Crystal  Symmetry  Case  Method  Remark  Result
TiNi3  P63/mmc  -  MGGAC  -  N(E) within ~0.2 eV of E<sub>F</sub> 0.312 states/eV per atom
ytterbium silver mercury germanide (Yb<sub>3</sub>Ag<sub>2</sub>HgGe<sub>3</sub>)  Imm2  -  DFT-r2SCAN  -  ρ 10.08 g/cm^3; mean nearest-neighbour (NN) spacing 2.809 Å; cell parameter a 8.531 Å; b-axis length 12.46 Å; c lattice constant 7.146 Å
lead zirconium oxide (PbZrO<sub>3</sub>)  R-3c  on the lattice of CaZrO3  DFT-HSE06  -  mean nearest-neighbour (NN) spacing 2.136 Å; mean bond length between the Pb site and its 3 nearest neighbours 2.465 Å
potassium indium arsenide (KInAs)  C2/m  on the lattice of RbInAs  DFT-PBEsol  -  theoretical lowest direct band-gap energy E<sub>dir</sub> 0.456 eV
sulvanite Cu<sub>3</sub>NbS<sub>4</sub>  P-43m  -  G0W0+BSE  -  E<sub>b</sub> (lowest direct exciton) 0.454 eV; lowest dipole-allowed exciton energy 2.979 eV; refractive index at λ = 589 nm from the Bethe–Salpeter equation 2.846
copper niobium oxide (CuNbO<sub>3</sub>)  C2/m  +1% uniaxial strain along [001]  PET-MAD-S 1.6 (machine-learned potential)  -  elastic strain energy 0.320 meV/atom; σ (uniaxial, tension positive) 0.750 GPa
intermetallic La<sub>12</sub>PdAuIn<sub>4</sub>  P-62m  -0.75% biaxial strain in the (0001) plane  DFT-r2SCAN  -  volume per atom 31.9 Å^3/atom
intermetallic Sc<sub>4</sub>RhCo<sub>2</sub>Mg  R-3m  -  PET-OMat-S (machine-learned potential)  -  bulk elastic modulus 93 GPa
C<sub>18</sub>H<sub>4</sub>Cl<sub>4</sub>N<sub>4</sub>S<sub>4</sub>  P-1  at 2 GPa  r2SCAN+D3(BJ)  doubtful: the cell isn't fully relaxed  hole effective mass m<sub>h</sub>* harmonically averaged over directions 0.959 m₀
CoAg2Cu2  I4/mmm  +2% biaxial strain in the (001) plane  DFT-HSE06  -  theoretical bandgap 0.00 eV
C<sub>6</sub>H<sub>2</sub>B<sub>2</sub>Br<sub>2</sub>Se<sub>4</sub>  P-1  on the lattice of C6H2B2Cl2Se4  HSE06+D3(BJ)  -  theoretical lowest direct band-gap energy E<sub>dir</sub> 3.868 eV
niobium silicide (Nb<sub>5</sub>Si<sub>3</sub>)  I4/mcm  at 12 GPa  r2SCAN+D3(BJ)-ATM  -  N(E) within ~0.4 eV of E<sub>F</sub> 0.373 states/eV per atom
RuNiGe<sub>2</sub>Si<sub>2</sub>  R-3m  -  PBEsol+DMFT  -  largest screened d-shell local moment in the paramagnetic phase 0.079 μ_B; largest instantaneous d-electron local moment 1.393 μ_B; QP mass enhancement 1.071
La<sub>3</sub>TeO<sub>3</sub>  R-3  -  DFT-r2SCAN  -  ρ 5.950 g/cm^3; mean nearest-neighbour (NN) spacing 2.521 Å; cell parameter a 7.112 Å; c lattice constant 22.64 Å; mean bond length between the Te site and its 6 nearest neighbours 3.298 Å
α-Pt<sub>2</sub>Si  -  -  rMS-RPBEl  -  N(E) within ~0.2 eV of E<sub>F</sub> 0.248 states/eV per atom; average Fermi velocity 10.44 10⁵ m/s
FeSb<sub>2</sub>O<sub>6</sub>  P4<sub>2</sub>/mnm  -  TM  doubtful: it includes the strain energy of another functional's geometry  formation energy per atom -1.54 eV per atom